Within r²SCAN + harmonic transition-state theory, a near-interface dangling-bond defect on a Si atom bonded to three O atoms, in SiO2 on (001) silicon (model 4) (3.3 Å into the amorphous SiO2 from interface 1, total charge 0, reaction: Si• + H2O → Si-OH + H) (remark: one path at one site in one model; the bonds that change differ from those named; a higher saddle may be missing; only one step of a longer route, starting from an intermediate; only H's modes are counted; no tunnelling; not checked against measurements) is found to have a hydrogen/deuterium rate ratio of the back reaction at 125 °C of 1.4 and a hydrogen/deuterium rate ratio of the back reaction at 400 °C of 1.4.

Within harmonic transition-state theory on RPBE//rev-vdW-DF2, surface reaction Mo(PF3)6* → Mo(PF3)5* + PF3* over Si-terminated tetragonal MoSi2(112) pre-covered by 3.6 I atoms per square nanometre (1.65 nm² cell) (remark: the surface itself rearranges; only an estimate, as no saddle converged; may be too fast, as any rise to the separated fragments isn't counted; the reactant is unbound in this method, so this means little) is found to have a log10 of the forward rate constant in s⁻¹ at 200 °C of -45.5, a log10 of the forward rate constant in s⁻¹ at 300 °C of -35.8 and a log10 of the forward rate constant in s⁻¹ at 400 °C of -28.9.

Within r²SCAN+rVV10, the reaction SiH2Cl2 → SiH2Cl* + Cl* (dissociative adsorption) on bare Au(111) (1.16 nm² cell) is found to have a TS bond length of the Si–Cl bond that is cleaved of 2.71 Å and a lower bound on ν_imag at the transition state of 199 cm-1.

Within DFT-HSE06, interstitial O atom in the vicinity of the a-HfO2/a-In2O3 interface (1.4 Å into the amorphous In2O3 from interface 1, bonded to 2 In + 1 O at charge +2, bonded to 4 In at charge -2) (remark: one site in one model; the defect moves or rebonds away from this site; its depth differs with its charge) is found to have a total spin magnetic moment (q = +2) of 0.00 μB, a nearest-neighbour distance of the O atom (O–O), q = +2 of 1.424 Å and a Q(O) from IAO analysis, charge state +2 of -0.42 e.

The band of the bend of CH bonded to two C (mixed with the C-C stretch of CH bonded to two C; the 4th highest in wavenumber of 9 such; one mode per cell) at the reacting site after the step Si-H* + SiPh(OMe)3 → Si-SiPh(OMe)2* + MeOH on Si(100)-(2×1) with the dangling bond of each dimer atom saturated by H (1.2 nm² cell) was studied in DFT-PBEsol (remark: the product may have lower forms), where its ω_harm equals 1065 cm-1.

The N-Ca pair (NO–CaHf) in monoclinic hafnium oxide (in its lowest form at each charge) was studied in DD-r²SCAN (remark: the supercell may bias an open shell's anisotropy; not checked against measurements), where its lowest diagonal component of the elastic dipole tensor in its principal axes, for charge state +2 and a Fermi level at the valence band edge (positive if it swells the crystal) equals 7.8 eV, its elastic dipole tensor, middle principal component, q = +2, E_F at VBM, positive if the defect expands the lattice equals 18.2 eV and its largest principal value of the elastic dipole tensor in charge state +2 with the Fermi level at the VBM (positive for lattice expansion) equals 18.3 eV.

bond scission in Al(CH3)3* to give Al(CH3)2* and CH3* on Al-terminated Al3Ta(110) with a pre-existing F adlayer of 15.1 atoms per nm² (1.4 nm² cell) was studied in harmonic transition-state theory on optB88-vdW//rev-vdW-DF2 (remark: the same calculation in rev-vdW-DF2 missed its lab check on clean surfaces' barriers; the layer has a lower arrangement that the search missed; the surface itself rearranges; counts from the reactant's rearranged layer; the top may be too high, as its layer is in a higher form than the reactant's; the search may have missed a lower arrangement of the layer; may include a further rebuilding of the surface; the path may rise further; any barrier to entering the layer is left out; only an estimate, as no saddle converged; may be too fast, as any rise to the separated fragments isn't counted), where its log10(s_r) at 300 °C, with s_r the reactive sticking coefficient without blocking by the layer equals -0.4.

Within optB88-vdW//rev-vdW-DF2, the reaction ScCp2Cl* + SiCl3* → ScCp2* + SiCl4* on Sc/Si-terminated ScSi(010) (axes c < a < b) (remark: the same calculation in rev-vdW-DF2 missed its lab check; the path's real top is probably higher; only an estimate, as no saddle converged; a reactant or product has no intact minimum) is found to have an activation barrier with respect to the separately adsorbed reactants of 1.63 eV.

nitrogen on the oxygen site near the interface of a-SiO2 on a-InGaZnO4 (6.5 Å into the amorphous InGaZnO4 from interface 1, at a site bonded to 1 Ga + 1 In + 1 Zn) was studied in DFT-HSE06 (remark: one site in one model; a metastable level; the glass itself may hold the carrier; includes a wider rearrangement of the stack; its depth differs with its charge; this method missed its lab check), where its thermodynamic charge-state transition energy (+1/0) measured from the valence band top of amorphous SiO2 equals 2.43 eV and its (+1/0) charge transition level below the CBM of amorphous SiO2 equals 5.04 eV.

A Hf atom (bonded to 1 H at 2.06 Å and 7 O at 2.08 to 2.48 Å; bonded to the added H; 4.0 Å into the monoclinic HfO2 from the interface) at interstitial H (charge -1; 4.2 Å into the monoclinic HfO2 from the interface) in a stack of monoclinic HfO2(001) on amorphous SiO2 was studied in PBEsol ΔSCF on HSE06 geometries (remark: atoms' shifts narrowly missed their lab check; one small model of the interface; the frozen core made Hf's shifts 21% too large in test molecules), where its E_B(Hf 4f, with defect) − E_B(Hf 4f, same atom without defect) equals -0.15 eV, its Hf 4f binding-energy shift excluding final-state screening, vs. the same atom with no defect equals -0.04 eV and its Hf 4f ΔBE, final-state part (with defect minus without, same atom) equals -0.11 eV.

An O atom (bonded to 4 In; 3.32 Å from the defect) at two interstitial H from a split H2 (charge 0; as one H on metal and a hydroxyl; the metals nearest to either H are In at 1.7 Å, Zn at 2.5 Å, Ga at 2.6 Å, In at 2.6 Å and Ga at 3.0 Å) in amorphous mixed oxide of indium, gallium and zinc in the atomic proportions 2:1:1 was studied in HSE06 on r²SCAN geometries (remark: such values missed their lab check; a learned potential made the glass; the structure isn't a minimum in HSE06), where its electric quadrupole coupling constant C_Q of the O-17 nucleus equals 2.11 MHz.

B on C's site next to Ge on Si's site in 4H-SiC (space group P63mc) (in its lowest form at each charge) was studied in DFT-HSE06 (remark: the spin is unsure; a charge isn't stable at this strain; not checked against measurements), where its change in defect formation energy at +2% biaxial strain in the (001) plane for charge state +1, with the Fermi level at the VBM equals -151 meV.